optB88-vdW//rev-vdW-DF2 predicts that the reaction TiBr* + H* → Ti* + HBr* on Si-terminated C49-TiSi2(021) (axes a < c < b) (remark: this method puts whole depositions too far uphill) has a reaction energy with each species adsorbed separately of 2.41 eV.

r2SCAN+rVV10//rev-vdW-DF2 predicts that CF$_{2}$O* → CFO* + F* on Ru(0001) (remark: not checked against measurements) has a reaction energy with each species adsorbed separately of -0.98 eV.

r2SCAN+rVV10 gives the reaction Ge2H5* → GeH* + GeH4(g) (elimination from an adsorbed fragment; the group's GeH3 leaves with one of its own H atoms) at two bonded surface atoms (Si-Ge2H5 and Si-H) on H-terminated Si(110) except at the reaction site (1.25 nm² slab cell) (remark: not checked against measurements) a net reaction energy to the desorbed, separated products of 1.69 eV, an energy of reaction to the adsorbed products (desorption not included) of 1.39 eV and an energy required to desorb the gaseous product of 0.30 eV.

r2SCAN+rVV10 predicts that the reaction Hf(OiPr)4 → Hf(OiPr)3* + OiPr* (Hf(OiPr)4 = tetraisopropoxohafnium) at a full inhibitor layer of acetylacetone (enol) (bound by Hacac → C5H7O2* + ½ H2; 2.7 per nm²), less one molecule per cell, on bare tungsten(110) (lateral cell area: 1.48 nm²) (remark: not checked against measurements) has a reaction energy before product desorption, relative to the separated reactants of -1.55 eV.

optB88-vdW//rev-vdW-DF2 gives the reaction TaCp(CO)2* → Ta(CO)2* + (Cp)* on Al-terminated Al3Ta(110) (remark: this method puts whole depositions too far uphill) a reaction energy with each species adsorbed separately of 1.15 eV.

r2SCAN+rVV10//rev-vdW-DF2 predicts that the reaction Ir(acac)(CO)2* + H* → Ir(CO)2* + Hacac* on Si-terminated IrSi(011) (axes b < a < c) (Hacac: acetylacetone (enol), acac: acetylacetonate) (remark: this method puts whole depositions too far uphill) has a reaction energy with each species adsorbed separately of -0.78 eV.

RPBE//rev-vdW-DF2 predicts that POF$_{3}$* → PF$_{3}$* + O* on Mo(110) (remark: not checked against measurements) has a reaction energy with each species adsorbed separately of -1.40 eV.

optB88-vdW//rev-vdW-DF2 gives CH$_{3}$N(CH$_{2}$)CH$_{3}$(a) → N(CH$_{3}$)$_{2}$(a) + CH$_{2}$(a), θ-CuAl$_{2}$(001), Al termination (remark: not checked against measurements) a reaction energy with each species adsorbed separately of -0.87 eV.

r2SCAN+rVV10//rev-vdW-DF2 predicts that the reaction NH2N* → NH2* + N* on Hf/N-terminated HfN(100) (remark: not checked against measurements; the program warned about an electronic state) has a reaction energy with each species adsorbed separately of -1.27 eV.

optB88-vdW//rev-vdW-DF2 gives the reaction MoH* + H* → Mo* + H2* on Mo/N-terminated β-Mo2N(001) (remark: this method puts whole depositions too far uphill) a reaction energy with each species adsorbed separately of 0.48 eV.

rev-vdW-DF2 gives the reaction Ru(Cp)* → Ru(cyclo[CCHCHCHCH])* + H* on Ru/Si-terminated CsCl-type RuSi(110) (remark: this method puts whole depositions too far uphill) a reaction energy with each species adsorbed separately of 0.67 eV.

r2SCAN on r2SCAN+rVV10 geometries gives the reaction Si-H + CH3OH → Si-OCH3 + H2 of one molecule with one Si-H bond in hydrogenated amorphous silicon carbon nitride (SiCN:H) with 39 at.% H (model composition Si$_{36}$N$_{22}$C$_{28}$H$_{54}$) (local environment of one typical 1.5 Å bond: 1 H, 1 N and 2 C around the attacked Si, 1 Si on the leaving H) (remark: the same calculation in r2SCAN+rVV10 missed its lab check on reaction energies; the glass is a bond-switching model) an energy of reaction (referenced to the free gas and pristine glass, with the byproduct desorbed to the gas phase, negative when favorable) of -0.87 eV.

RPBE//rev-vdW-DF2 gives the reaction Pt(CH3)(cod)* → Pt(CH3)* + cod* on Si-terminated PtSi(011) (axes b < a < c) (cod: 1,5-cyclooctadiene) (remark: this method puts whole depositions too far uphill) a reaction energy with each species adsorbed separately of -1.05 eV.

PBE0-D3(BJ) on r2SCAN+rVV10 geometries gives the reaction P-O + H2 → P-H + H-O of one molecule with one P-O bond in B/P co-doped amorphous silica (3 B and 2 P per 14 Si, Si$_{28}$B$_{6}$P$_{4}$O$_{75}$ supercell) (at a representative 1.56 Å P–O bond, attacked P coordinated by 4 O, leaving O by 1 P and 1 Si, P–O–Si angle 147°) (remark: the same calculation in r2SCAN+rVV10 missed its lab check on reaction energies; the glass is a bond-switching model) a net reaction energy E$_{rxn}$ (reference: molecule in vacuum and empty glass matrix, negative values favorable) of 0.10 eV.

RPBE//rev-vdW-DF2 gives the reaction Ti(N(CH3)2)(NH2)(Cp)* → Ti(HN(CH3)2)Cp(NH)* on N/Ti-terminated TiN(100) (remark: this method puts whole depositions too far uphill) a reaction energy with each species adsorbed separately of 0.88 eV.

RPBE//rev-vdW-DF2 gives the reaction C2* → 2 C* on Rh(111) (remark: not checked against measurements) a reaction energy with each species adsorbed separately of -0.64 eV.

r2SCAN+rVV10 gives the reaction Si-O + NH3 → Si-NH2 + H-O of one molecule with one Si-O bond in Si$_{36}$O$_{75}$H$_{6}$ model of amorphous SiO$_{2}$ with a 1:6 OH-to-Si ratio (single typical site: bond length 1.62 Å, Si under attack with 4 O neighbors, departing O with 2 Si neighbors and a bond angle of 137°) (remark: this method missed its lab check on reaction energies; the glass is a bond-switching model) a net reaction energy E$_{rxn}$ (reference: molecule in vacuum and empty glass matrix, negative values favorable) of 0.68 eV.

r2SCAN+rVV10//rev-vdW-DF2 predicts that the reaction Ni(CH3CH(CH3)NC(CH3)NC(CH3)CH3)(iPr-amd)* → Ni(iPr-amd)* + CH3CH(CH3)NC(CH3)NC(CH3)CH3* on Al/Ni-terminated NiAl(110) (iPr-amd: N,N'-diisopropylacetamidinate) (remark: this method puts whole depositions too far uphill) has a reaction energy with each species adsorbed separately of -0.30 eV.

RPBE//rev-vdW-DF2 gives the dissociation of adsorbed SiH$_{3}$CH$_{3}$ to adsorbed CH$_{3}$ and SiH$_{3}$ on Sc/Si-terminated ScSi(010) (c < a < b setting) (remark: not checked against measurements; the program warned about an electronic state) a reaction energy with each species adsorbed separately of -0.01 eV.

rev-vdW-DF2//r2SCAN+rVV10 predicts that the reaction O-H* + MoOF4 → O-MoOF3* + HF on hydroxylated monoclinic ZrO$_{2}$ (-111) surface with a bridging OH density of 4.5 nm⁻² (lateral cell area: 1.33 nm²) (remark: not checked against measurements; other bonds change too) has an energy of the separated products relative to the separated reactants of -1.90 eV and an energy of desorption of the volatile product of 0.80 eV.

optB88-vdW//rev-vdW-DF2 gives CH$_{3}$CO* → CH$_{2}$CO* + H* on Ni(111) (remark: not checked against measurements) a reaction energy with each species adsorbed separately of 0.32 eV.

ωB97M-V//r2SCAN+rVV10 gives the reaction BCl3 → BCl2* + Cl* (with further changes of bonds, opening one of the surface's Si-Ge bonds) on chlorine-passivated Si$_{0.5}$Ge$_{0.5}$(100)-(2×1) surface with a single Cl on every dimer atom (lateral cell area: 1.22 nm²) (remark: not checked against measurements; one random arrangement of the alloy; other bonds change too) a reaction energy before product desorption, relative to the separated reactants of 0.75 eV.

r2SCAN+rVV10 gives the reaction N-H* + Ru(PhEt)(Et-chd) → N-Ru(PhEt)(Et-chd·H)* (Ru(PhEt)(Et-chd) = (1-ethyl-1,4-cyclohexadiene)(ethylbenzene)ruthenium) on AlN(0001), with NH2 on three in four of the top Al atoms and NH3 on the rest (1.00 nm² cell) (remark: not checked against measurements; includes a surface proton's move; the polar slab has an unscreened field) a reaction energy before product desorption, relative to the separated reactants of 1.64 eV.

RPBE//r2SCAN+rVV10 gives the ligand transfer F* + SiCl3(CH3) → Cl* + SiFCl2(CH3), which hands Cl to a top Al atom (originally bonded to 3 O and 3 F) on fluorinated α-Al$_{2}$O$_{3}$(0001) with 15.3×10¹⁴ F/cm² (lateral cell area of 1.37 nm²) (remark: not checked against measurements; a surface atom is also pulled from its site; the product has a lower form) a net reaction energy including product desorption, relative to the separated reactants of 1.51 eV and an E$_{des}$(product) of -0.19 eV.